Simulation summary

DFT (PBEsol) predicts that a neutral In vacancy in InAu2Bi in Pm (24-atom cell, from the pure elements) has a formation energy of 1.16 eV. DFT-LDA gives a (101)-oriented IrNi4 surface in I4/m, #87 (film 9.0 angstroms in thickness) (remark: doubtful: the smearing may have much effect on the result) a spin polarisation near the Fermi level of -8.77 % and a largest spin moment on one atom of 0.260 μB. DD-r2SCANH gives M'-GdTaO4 a calculated widest gap near the Fermi level of 6.345 eV, a calculated gap between filled and empty levels of 6.345 eV and a largest spin moment on one atom of 6.953 μB. DFT (r2SCAN) gives a (100)-oriented W5Ag3 surface in Immm, #71 (film 5.0 angstroms in thickness) (remark: doubtful: the cell's symmetry or starting geometry may have kept it from a lower structure) a mean distance to the nearest neighbour of 2.582 Å, a distance between the film's outermost nuclei of 4.416 Å and a shortest distance between two atoms of 2.452 Å. MS-PBEl predicts that a Ru-on-Fe substitution in Fe3Al2Ge in P63/mmc, #194 (substituted fraction x = 1/18) (remark: doubtful: it includes the strain energy of another functional's geometry) has a substitution energy of -0.01 eV. DFT (PBEsol) predicts that the (110) surface of MgLaCuZn in F-43m (7.3 Å film) has a surface energy of 1.04 J/m². hybrid DFT (HSE06) gives a (0001)-oriented Pt7Ag2 surface in P-31m, #162 (film 13.8 angstroms in thickness) a density of states within about 0.2 eV of the Fermi level of 0.716 states/eV per atom. optB88-vdW predicts that a Se-on-Sb substitution (next to 4 Ga) in Ga3Al2P3Sb2 in R3m, #160 (substituted fraction x = 1/8) has a density of states within about 0.4 eV of the Fermi level of 0.160 states/eV per atom. Experiment gives bulk In2O3 (cubic bixbyite, Ia-3) an optical gap of 3.75 eV. DFT-LDA gives a (001)-oriented In2O3 surface in C2/m, #12 (film 6.6 angstroms in thickness) a calculated smallest direct gap of 0.872 eV. HISS predicts that a Sn-on-Pb substitution (7-fold site) in ordered PbS0.5Te0.5 in R3m, #160 (substituted fraction x = 1/14) has a calculated widest gap near the Fermi level of 1.466 eV and a calculated gap between filled and empty levels of 1.466 eV. DFT (r2SCAN) gives a Ba-on-Y substitution in orthorhombic LaYO3 (substituted fraction x = 1/8) a lattice constant a of 6.120 Å, a lattice constant b of 8.660 Å, a lattice constant c of 5.947 Å, a mean distance from the doped site to its 6 nearest neighbours of 2.584 Å and a change in volume per atom of 3.132 %. DFT-LDA gives the (11-20) surface of Zr2N2S in P-3m1 (3.6 Å film) (remark: doubtful: it includes the strain energy of another functional's geometry) a surface energy of 1.76 J/m². r2SCAN+D3(BJ) gives Al3GaSe2S2 in Cm, #8 a mean distance from Al to its 4 nearest neighbours of 2.420 Å. r2SCAN+D3(BJ) gives an atomically thin sheet of ZrSeTe in C2/m, #12 (2-layer slab) a mean distance to the nearest neighbour of 2.754 Å, a height between the outermost atoms of 10.18 Å and a mean spacing of the layers of 6.554 Å. PET-OMat-S (machine-learned potential) predicts that Co7Cu in R-3m, #166 has a shear modulus (Hill average) of 89.36 GPa, a Young's modulus (Hill average) of 229.0 GPa, an elastic constant C11 of 328.6 GPa, an elastic constant C12 of 115.8 GPa, an elastic constant C13 of 84.60 GPa and an elastic constant C33 of 345.1 GPa. hybrid DFT (HSE06) predicts that a neutral Sc-on-Sn antisite in Sc3SnCN in P-3m1 (36-atom cell) (remark: doubtful: the average over energy may be far from the value at the Fermi level itself, and can even change the other way) has a density of states within about 0.4 eV of the Fermi level of 0.294 states/eV per atom. DFT (r2SCAN) predicts that a (110)-oriented Ca2Mg3Y surface in P4/mmm, #123 (film 10.8 angstroms in thickness) has a calculated band gap of 0.00 eV. PBEsol+U+SOC predicts that CsRbCdNiF6 in F-43m, #216 (remark: not the ground state) has a largest spin moment on one atom of 1.856 μB and a largest orbital moment on one atom, in size of 0.213 μB. TM gives a (110)-oriented fluorite-type FeSi2 surface (film 3.8 angstroms in thickness) a surface energy of 1.86 J/m². DFT (r2SCAN) predicts that S substituting for N (next to 1 Cr, 1 Ti and 4 W) in TiWCr2N2 in P4mm (1 in 8) has a density of states within about 0.4 eV of the Fermi level of 0.466 states/eV per atom. DFT (PBEsol) predicts that Ba2CaNi3Sn3Ge6 in Fmm2, #42 has a density of states within about 0.4 eV of the Fermi level of 0.395 states/eV per atom and an energy of mixing from BaNiSnGe2 and CaNiSnGe2 in the I4mm structure of 3.988 meV/atom. DFT (PBEsol) predicts that a (110)-oriented anatase-type ZrO2 surface (film 7.1 angstroms in thickness) has an ionization potential of 5.90 eV. r2SCAN+D3(BJ) predicts that an atomically thin sheet of SbAsTe3 in Pnma, #62 (2-layer slab) has a cleavage energy of 0.39 J/m². r2SCAN+D3(BJ) gives a (101)-oriented LaAgF4 surface in P4/mmm, #123 (film 9.9 angstroms in thickness) an ionization potential of 6.16 eV.